Crystal  Symmetry  System  Theory  Result
Zn<sub>12</sub>InHfTi<sub>4</sub>O<sub>7</sub>N<sub>11</sub>  Pc  -  r2SCAN meta-GGA  total magnetic moment per atom 0.00 μ_B/atom
CoCu4Ge  P21/m  no spin  r2SCAN meta-GGA  formation energy 0.07 eV/atom